1. amorphous InGaZnO₄, H atom (neighbours Zn at 1.62 Å (which has 3 O), Ga at 1.68 Å (4 O); nearest O at 2.46 and 2.48 Å) at interstitial H (charge -1; as H on metal; nearest metals Zn at 1.6 Å, Ga at 1.7 Å, Zn at 3.0 Å, Zn at 3.2 Å and Ga at 3.3 Å): LAK on r2SCAN geometries (remark: such values missed their lab check, which had only other elements; a learned potential made the glass; usually not the lowest form at this charge) electric quadrupole coupling constant C_Q of the ²H nucleus 0.082 MHz, EFG asymmetry parameter η 0.37
2. amorphous In-Ga-Zn oxide (In:Ga:Zn = 2:1:1), H atom (neighbours Zn at 1.65 Å (which has 3 O), Zn at 1.81 Å (3 O); nearest O at 2.72 and 2.75 Å) at an O vacancy holding one H (charge +1; as H on metal; the missing O was bonded to 2 In and 2 Zn; nearest metals Zn at 1.8 Å, Zn at 2.0 Å, In at 2.3 Å, In at 2.6 Å and Ga at 3.4 Å): DFT-r2SCAN (remark: such values missed their lab check, which had only other elements; a learned potential made the glass; the sign means little, as η is near 1) electric quadrupole coupling constant C_Q of the ²H nucleus 0.040 MHz, EFG asymmetry parameter η 0.93
3. non-crystalline In–Ga–Zn oxide with [In]:[Ga]:[Zn] = 4:2:3, H atom (neighbours In at 1.87 Å (which has 5 O), In at 1.91 Å (5 O); nearest O at 2.65 and 2.77 Å) at interstitial H (charge -1; as H on metal; nearest metals In at 1.9 Å, In at 1.9 Å, Zn at 3.5 Å, Zn at 3.5 Å and In at 3.6 Å): LAK on r2SCAN geometries (remark: such values missed their lab check, which had only other elements; a learned potential made the glass; usually not the lowest form at this charge; includes a lasting rearrangement of the glass) electric quadrupole coupling constant C_Q of the ²H nucleus 0.071 MHz, EFG asymmetry parameter η 0.12
4. non-crystalline In–Ga–Zn oxide with [In]:[Ga]:[Zn] = 1:1:2, H atom (neighbours Ga at 1.56 Å (which has 3 O), Zn at 2.06 Å (4 O); nearest O at 2.29 and 2.68 Å) at interstitial H (charge -1; as H on metal; nearest metals Ga at 1.6 Å, Zn at 2.1 Å, Ga at 2.6 Å, Zn at 2.7 Å and Ga at 3.1 Å): HSE06 on r2SCAN geometries (remark: such values missed their lab check, which had only other elements; a learned potential made the glass; usually not the lowest form at this charge) electric quadrupole coupling constant C_Q of the ²H nucleus 0.086 MHz, EFG asymmetry parameter η 0.08
5. non-crystalline In–Ga–Zn oxide with [In]:[Ga]:[Zn] = 2:3:1, H atom (neighbours In at 1.79 Å (which has 5 O), Ga at 1.83 Å (4 O); nearest O at 2.33 and 2.38 Å) at interstitial H (charge -1; as H on metal; nearest metals In at 1.8 Å, Ga at 1.8 Å, Zn at 2.8 Å, Ga at 3.0 Å and In at 3.1 Å): DFT-r2SCAN (remark: such values missed their lab check, which had only other elements; a learned potential made the glass; usually not the lowest form at this charge) electric quadrupole coupling constant C_Q of the ²H nucleus 0.075 MHz, EFG asymmetry parameter η 0.15
6. non-crystalline In–Ga–Zn oxide with [In]:[Ga]:[Zn] = 3:2:1, H atom (neighbours In at 1.77 Å (which has 4 O), Zn at 1.99 Å (4 O); nearest O at 2.53 and 2.76 Å) at an O vacancy holding one H (charge -1; as H on metal; the missing O was bonded to 2 In and 1 Zn; nearest metals In at 2.0 Å, Zn at 2.3 Å, In at 2.5 Å, Ga at 2.8 Å and Ga at 3.4 Å): HSE06 on r2SCAN geometries (remark: such values missed their lab check, which had only other elements; a learned potential made the glass; it may ionize in a larger cell; metals trap two of the electrons, and in HSE06 such forms are almost never as stable as charge +1) electric quadrupole coupling constant C_Q of the ²H nucleus 0.067 MHz, EFG asymmetry parameter η 0.09
7. non-crystalline In–Ga–Zn oxide with [In]:[Ga]:[Zn] = 1:3:6, H atom (neighbours Zn at 1.62 Å (which has 3 O), Zn at 1.69 Å (3 O); nearest O at 2.41 and 2.56 Å) at an O vacancy holding one H (charge -1; as H on metal; the missing O was bonded to 1 Ga and 2 Zn; nearest metals Ga at 1.5 Å, Zn at 1.7 Å, Zn at 1.8 Å, Zn at 2.7 Å and Ga at 3.3 Å): LAK on r2SCAN geometries (remark: such values missed their lab check, which had only other elements; a learned potential made the glass; metals trap two of the electrons, and in HSE06 such forms are almost never as stable as charge +1) electric quadrupole coupling constant C_Q of the ²H nucleus 0.078 MHz, EFG asymmetry parameter η 0.28
8. amorphous oxide of In and Ga in the atomic ratio 1:5, H atom (neighbours Ga at 1.74 Å (which has 4 O), In at 1.95 Å (5 O); nearest O at 2.43 and 2.58 Å) at interstitial H (charge -1; as H on metal; nearest metals Ga at 1.7 Å, In at 2.0 Å, Ga at 3.1 Å, Ga at 3.2 Å and Ga at 3.2 Å): LAK on r2SCAN geometries (remark: such values missed their lab check, which had only other elements; a learned potential made the glass; usually not the lowest form at this charge; includes a lasting rearrangement of the glass) electric quadrupole coupling constant C_Q of the ²H nucleus 0.047 MHz, EFG asymmetry parameter η 0.50
9. non-crystalline In–Ga–Zn oxide with [In]:[Ga]:[Zn] = 3:1:2, H atom (of a hydroxyl; nearest O at 0.981 and 2.01 Å; its O has In at 2.17 Å (which has 6 O), In at 2.19 Å (5 O)) at interstitial H (charge -1; as a hydroxyl; nearest metals In at 2.6 Å, In at 2.7 Å, In at 3.0 Å, In at 3.0 Å and In at 3.1 Å): LAK on r2SCAN geometries (remark: such values missed their lab check, which had only other elements; a learned potential made the glass; the structure isn't a minimum in HSE06; it may ionize in a larger cell; metals trap two of the electrons, and in HSE06 such forms are almost never as stable as charge +1; includes a lasting rearrangement of the glass) electric quadrupole coupling constant C_Q of the ²H nucleus 0.249 MHz, EFG asymmetry parameter η 0.03
10. amorphous In-Ga oxide (In:Ga = 3:1), H atom (of a hydroxyl; nearest O at 0.970 and 2.40 Å; its O has In at 2.08 Å (which has 5 O), In at 2.19 Å (6 O)) at interstitial H (charge +1; as a hydroxyl; nearest metals In at 2.6 Å, In at 2.6 Å, Ga at 2.8 Å, In at 2.8 Å and In at 3.2 Å): LAK on r2SCAN geometries (remark: such values missed their lab check, which had only other elements; a learned potential made the glass; includes a lasting rearrangement of the glass) electric quadrupole coupling constant C_Q of the ²H nucleus 0.288 MHz, EFG asymmetry parameter η 0.02
11. non-crystalline In–Ga–Zn oxide with [In]:[Ga]:[Zn] = 10:1:1, H atom (neighbours In at 1.94 Å (which has 5 O), In at 1.96 Å (4 O); nearest O at 2.55 and 2.65 Å) at an O vacancy holding one H (charge +1; as H on metal; the missing O was bonded to 3 In; nearest metals In at 1.9 Å, In at 2.2 Å, In at 2.8 Å, In at 3.3 Å and In at 3.6 Å): DFT-r2SCAN (remark: such values missed their lab check, which had only other elements; a learned potential made the glass) electric quadrupole coupling constant C_Q of the ²H nucleus 0.053 MHz, EFG asymmetry parameter η 0.21
12. amorphous oxide of In and Zn in the atomic ratio 1:2, H atom (of a hydroxyl; nearest O at 0.966 and 2.45 Å; its O has Zn at 2.07 Å (which has 4 O), In at 2.16 Å (5 O), In at 2.20 Å (6 O)) at interstitial H (charge +1; as a hydroxyl; nearest metals Zn at 2.5 Å, Zn at 2.6 Å, In at 2.6 Å, In at 2.6 Å and Zn at 2.8 Å): HSE06 on r2SCAN geometries (remark: such values missed their lab check, which had only other elements; a learned potential made the glass) electric quadrupole coupling constant C_Q of the ²H nucleus 0.304 MHz, EFG asymmetry parameter η 0.01
13. non-crystalline In–Ga–Zn oxide with [In]:[Ga]:[Zn] = 5:1:6, H atom (of a hydroxyl; nearest O at 0.979 and 2.02 Å; its O has In at 2.10 Å (which has 4 O), In at 2.26 Å (6 O)) at interstitial H (charge +1; as a hydroxyl; nearest metals Zn at 2.5 Å, Zn at 2.6 Å, In at 2.6 Å, In at 2.6 Å and In at 2.8 Å): DFT-r2SCAN (remark: such values missed their lab check, which had only other elements; a learned potential made the glass) electric quadrupole coupling constant C_Q of the ²H nucleus 0.257 MHz, EFG asymmetry parameter η 0.05
14. non-crystalline In–Ga–Zn oxide with [In]:[Ga]:[Zn] = 4:1:1, H atom (neighbours Ga at 1.57 Å (which has 3 O), In at 1.99 Å (5 O); nearest O at 2.24 and 2.51 Å) at an O vacancy holding one H (charge -1; as H on metal; the missing O was bonded to 2 In and 1 Ga; nearest metals In at 1.7 Å, In at 1.8 Å, In at 2.1 Å, In at 3.0 Å and In at 3.6 Å): DFT-r2SCAN (remark: such values missed their lab check, which had only other elements; a learned potential made the glass; it may ionize in a larger cell; metals trap two of the electrons, and in HSE06 such forms are almost never as stable as charge +1) electric quadrupole coupling constant C_Q of the ²H nucleus 0.095 MHz, EFG asymmetry parameter η 0.09
15. amorphous Ga₂O₃, H atom (of a hydroxyl; nearest O at 0.975 and 1.89 Å; its O has Ga at 1.95 Å (which has 5 O), Ga at 1.96 Å (5 O)) at interstitial H (charge +1; as a hydroxyl; nearest metals Ga at 2.3 Å, Ga at 2.4 Å, Ga at 2.5 Å, Ga at 2.7 Å and Ga at 3.1 Å): HSE06 on r2SCAN geometries (remark: such values missed their lab check, which had only other elements; a learned potential made the glass) electric quadrupole coupling constant C_Q of the ²H nucleus 0.257 MHz, EFG asymmetry parameter η 0.09
16. non-crystalline In–Ga–Zn oxide with [In]:[Ga]:[Zn] = 5:1:3, H atom (of a hydroxyl; nearest O at 1.010 and 1.67 Å; its O has Ga at 1.89 Å (which has 4 O), In at 2.16 Å (6 O)) at interstitial H (charge -1; as a hydroxyl; nearest metals Ga at 2.4 Å, Ga at 2.5 Å, In at 2.6 Å, Zn at 3.0 Å and In at 3.1 Å): HSE06 on r2SCAN geometries (remark: such values missed their lab check, which had only other elements; a learned potential made the glass; it may ionize in a larger cell; metals trap two of the electrons, and in HSE06 such forms are almost never as stable as charge +1; includes a lasting rearrangement of the glass) electric quadrupole coupling constant C_Q of the ²H nucleus 0.171 MHz, EFG asymmetry parameter η 0.14
17. non-crystalline In–Ga–Zn oxide with [In]:[Ga]:[Zn] = 2:1:2, H atom (neighbours In at 1.88 Å (which has 5 O), In at 1.89 Å (4 O); nearest O at 2.45 and 2.60 Å) at an O vacancy holding one H (charge -1; as H on metal; the missing O was bonded to 3 In and 1 Ga; nearest metals Ga at 1.6 Å, In at 2.2 Å, In at 2.4 Å, In at 2.5 Å and Ga at 3.4 Å): LAK on r2SCAN geometries (remark: such values missed their lab check, which had only other elements; a learned potential made the glass; the structure isn't a minimum in HSE06; it may ionize in a larger cell; metals trap two of the electrons, and in HSE06 such forms are almost never as stable as charge +1) electric quadrupole coupling constant C_Q of the ²H nucleus 0.076 MHz, EFG asymmetry parameter η 0.12
18. amorphous oxide of In and Ga in the atomic ratio 2:1, H atom (neighbours In at 1.86 Å (which has 5 O), In at 2.13 Å (5 O); nearest O at 2.65 and 2.73 Å) at an O vacancy holding two H (charge 0; as two H on metals; the missing O was bonded to 4 In; nearest metals In at 2.1 Å, In at 2.2 Å, In at 2.6 Å, In at 2.6 Å and In at 3.5 Å): HSE06 on r2SCAN geometries (remark: such values missed their lab check, which had only other elements; a learned potential made the glass) electric quadrupole coupling constant C_Q of the ²H nucleus 0.037 MHz, EFG asymmetry parameter η 0.62